Computed values

Crystal; Space group; Case; Functional; Remark; Result
InGaZnO4 in the amorphous phase; -; "O atom (of a hydroxyl; neighbours Ga at 2.02 Å (which has 5 O), In at 2.28 Å (6 O), In at 2.33 Å (5 O); H at 0.983 Å; 0.98 Å from the defect) at interstitial H (charge +1; as a hydroxyl; nearest metals In at 2.5 Å, In at 2.7 Å, In at 2.7 Å, Ga at 2.7 Å and Ga at 2.8 Å)"; r²SCAN; "such values missed their lab check; a learned potential made the glass"; "electric quadrupole coupling constant C_Q of the O-17 nucleus -5.03 MHz; asymmetry parameter η of the electric field gradient tensor 0.52"
the aqueous cleavage of the Si-O bond of Si(CH(CH3)2)(OH)2-OSiH3 (a cluster model of a low-k film or a silane's monolayer) by HF2⁻; -; 3 further explicit waters, etchant at 1 mol/L, associative path; ωB97M-V/SMD//B3LYP-D4; this method missed its lab check; "gas-phase electronic contribution to the activation free energy at 25 °C -110.5 kJ mol⁻¹; continuum solvation contribution to the Gibbs energy of activation at 25 °C 94.5 kJ mol⁻¹; zero-point component ΔE_ZPE of the Gibbs activation energy at 25 °C 17.9 kJ mol⁻¹; finite-temperature enthalpy correction to the Gibbs free energy barrier (without ZPVE) at 25 °C -5.0 kJ mol⁻¹; −TΔS contribution to ΔG‡ at 25 °C 65.6 kJ mol⁻¹"
SiO2 glass; -; one Kr atom; transition-state theory on r²SCAN+rVV10; "not checked against measurements; a learned potential made the glass; uncertain by an order of magnitude or more"; "log₁₀[P/(mol m⁻¹ s⁻¹ Pa⁻¹)] for the dilute gas at 200 °C, 5-cell median -31.9; log₁₀[P/(mol m⁻¹ s⁻¹ Pa⁻¹)] for the dilute gas at 400 °C, 5-cell median -26.6; log₁₀[P/(mol m⁻¹ s⁻¹ Pa⁻¹)] for the dilute gas at 900 °C, 5-cell median -21.3"
bare cubic TaN(100), distorted versus amorphous SiO2 with 4.1 OH per nm²; -; initial uptake of Mo(CO)6 with no inhibitor, gas-phase precursor at a pressure of 10 Pa; transition-state theory on r²SCAN+rVV10 (no better than guessing on published processes); "this method missed its lab check on sticking probabilities; first steps on ideal surfaces, not a film's selectivity; one patch of a glass that a learned potential made; the slab has a lower form; this approach missed its lab check on selectivity; uptake on TaN(100) may be too high"; "log₁₀ of the uptake selectivity ratio, TaN(100) over SiO2, at 150 °C 9.9; log₁₀ of the uptake selectivity ratio, TaN(100) over SiO2, at 250 °C 8.8; log₁₀ of the uptake selectivity ratio, TaN(100) over SiO2, at 350 °C 8.1"
clean Ru(0001); -; C atom (bonded to 3 H and C) of intact adsorbed EtSH, at a coverage of 0.99/nm²; PBEsol ΔSCF on r²SCAN+rVV10 geometries; "not checked against measurements; at best metastable, as a reacted form is lower"; core-level C 1s binding-energy shift (relative to C bonded to 3 H and C in gaseous EtSH, after adding the adsorbate-free surface's work function) -0.68 eV
Ti2AlC MAX phase; P63/mmc; -; r²SCAN; not checked against measurements; "electron-phonon coupling strength λ 0.161; transport electron-phonon coupling constant λtr along a 0.183; transport electron-phonon coupling constant λtr along c 0.163; Allen-Dynes logarithmic average phonon frequency 35.2 meV"
CH2CNHCH on the (111) surface of rhodium; -; -; rev-vdW-DF2; -; "adsorbate net charge from Bader charge analysis -0.17 e; work function change upon adsorption at one adsorbate per 1.01 nm² -1.11 eV; highest harmonic wavenumber of the adsorbate 3349 cm^-1"
Heusler SnNi2Mg; -; -; r²SCAN; not checked against measurements; Sn p contribution to the projected density of states at the Fermi level 23 %
amorphous Al2O3 with 7.2 OH/nm²; -; "WF6 adsorbed on a full inhibitor layer of aniline (bound by aniline + OH* → C6H6N* + H2O; 4.5 per nm²), surface cell area 1.11 nm²"; transition-state theory on optB88-vdW//r²SCAN+rVV10; "not checked against measurements; one patch of a glass that a learned potential made; the slab has a lower form; with estimated vibrations"; base-10 logarithm of the rate constant for desorption of the intact molecule in s⁻¹ at 250 °C 12.8
amorphous Ga-Zn oxide (Ga:Zn = 1:2); -; "O atom (bonded to 1 Ga and 3 Zn; 3.38 Å from the defect) at interstitial H (charge +1; as a hydroxyl; nearest metals Zn at 2.3 Å, Zn at 2.4 Å, Ga at 2.5 Å, Zn at 2.5 Å and Zn at 2.6 Å)"; r²SCAN; "not checked against measurements; a learned potential made the glass; without the cell's charged background, about 0.2 eV higher per unit of positive charge; with the core hole its sign may differ"; "initial-state contribution to the O 1s binding energy shift from the average over O atoms in the defect-free film 0.29 eV; ΔEB(O 1s, initial state) with respect to the same site in the defect-free cell 0.07 eV"
a-InGaZnO (In:Ga:Zn = 1:3:6); -; "O atom (of a hydroxyl; neighbours Zn at 1.94 Å (which has 4 O), Zn at 2.03 Å (5 O), Zn at 2.07 Å (4 O); H at 1.020 Å; 1.02 Å from the defect) at interstitial H (charge +1; as a hydroxyl; nearest metals Zn at 2.2 Å, Zn at 2.4 Å, Zn at 2.4 Å, Ga at 2.6 Å and Zn at 2.8 Å), 1 eV line broadening, absolute energy scale set by the measured peak of ZnO"; r²SCAN with half a core hole; "such values missed their lab check; a learned potential made the glass; includes a lasting rearrangement of the glass"; "O K-edge absorption threshold (taken at a cross-section of 0.25 Mb) 533.95 eV; O K-edge absorption centroid position in the 528–548 eV window 540.34 eV; energy of the 1st of 3 peaks in the oxygen K-edge X-ray absorption spectrum 537.9 eV; O K-edge XAS peak position (peak 2 of 3) 540.9 eV; energy of the 3rd of 3 peaks in the O K-edge XAS spectrum 542.5 eV"
β-silicon nitride; -; Ti_i defect, charge +1, spin 3/2, about S6 symmetry, nucleus: Ti with 6 N at 2.43 Å, part of the defect and with the most spin; HSE; "transition-metal guests' couplings missed their lab check; much of the isotropic part may be the PAW potential's error; the orbital term is left out, and may be large"; ⁴⁷Ti Fermi contact term a_iso 7.01 MHz
an O vacancy near the interface of orthorhombic Hf0.5Zr0.5O2(100) on amorphous SiO2; -; 1.8 Å into the amorphous SiO2 from interface 1, total charge 0, reaction: Si-Si + H2O → Si-OH + H-Si; HSE; "one path at one site in one model; not checked against measurements"; "Ea (forward) 2.22 eV; barrier height for the reverse reaction 1.88 eV; reaction energy 0.34 eV"
Si(100)-(2×1) with the dangling bond of every dimer atom saturated by one H; -; "surface Si atom (bonded to H and 2 Si, and to O of the adsorbate; 0.1 Å above the adsorbate-free surface's top heavy atom) beside reacted Co(CO)3(NO) (inserted into a surface Si-Si bond), at a coverage of 0.85/nm²"; r²SCAN ΔSCF on r²SCAN+rVV10 geometries; "its lab check passed, but had no case like this; other products may be lower"; "Si 2p3/2 XPS binding energy referred to the vacuum level of the surface before adsorption and calibrated to a single measured peak 104.91 eV; silicon 2p3/2 core-electron binding energy shift (ΔCEBE) from the same level in the substrate 1.06 eV; Si 2p3/2 XPS shift due to initial-state effects, measured from the substrate's own peak 0.53 eV; final-state (screening) contribution to the Si 2p3/2 binding energy shift from the substrate line 0.53 eV"
monoclinic hafnia; -; Ti_Hf–H_i center, charge 0, spin 1/2, about C1 symmetry, nucleus: Hf with 7 O at 2.06 to 2.25 Å, 3.32 Å from the atom with the most spin; HSE; -; "Voronoi spin population of the atom 0.003 electrons; d contribution to the site's PAW-sphere spin magnetisation 0.002 electrons"
gaseous GaCl3(NMe3)⁻; -; doublet, anion of: trichloro(trimethylamine)gallium; ωB97X-D3(BJ); -; ZPE 3.456 eV